Compound, Space group, Method, Formation energy [eV/atom], expt.
Ag₂Te, Cmcm, DFT-HSE06, -0.14, "Ag2Te (monoclinic, P21/c): formation enthalpy -36 kJ/mol (298 K)"
Mn₂SeS, R-3m, DFT-r2SCAN, -0.98, -
Y2Ga2I, P63/mmc, r2SCAN+rVV10, -0.95, -
Ba₂Mg(BO₃)₂, R-3m, DFT-HSE06, -2.87, -
Ba3Au2, P4/mbm, DFT-r2SCAN, -0.64, -
KSrNi4As4, Cmmm, r2SCAN+rVV10, -0.57, -
RbTl₂BO₃, P2₁3, r2SCAN+rVV10, -1.69, -
BaAc₂AgO₅, P4/mbm, DFT-r2SCAN, -2.65, -
SrCaTi2O6, Ama2, DFT-r2SCAN, -3.44, -
L21 Ni₂CuSn, -, DFT-r2SCAN, -0.10, -
beta-tin Ge, I41/amd, DFT-r2SCAN, 0.36, -
KCl3, Pnnm, r2SCAN+rVV10, -1.26, -
Cu2Zn10H, P-3m1, DFT-PBEsol, 0.04, -
Y6RuGa, P21/m, DFT-r2SCAN, -0.33, -
KLi₂Pd₃, P6/mmm, DFT-r2SCAN, -0.23, -
LiVWO₆, R3, r2SCAN+rVV10, -2.42, -
RaRu₂B₂, I4/mmm, DFT-r2SCAN, -0.29, -
Mo₂Ga₃B₂, Cmmm, DFT-r2SCAN, -0.14, -
Ni₃FeO₄, C2/m, r2SCAN+U, -1.28, -
NaSc(CN₂)₂, P2/m, r2SCAN+rVV10, -0.84, -
Rb₂SrBeI₆, Cmc2₁, DFT-r2SCAN, -1.47, -
ScHfSb, P4/nmm, DFT-r2SCAN, -0.76, -
KSrTaO₄, P4/nmm, DFT-r2SCAN, -3.00, -
Ba₂NiH₆, C2/m, DFT-r2SCAN, -0.47, -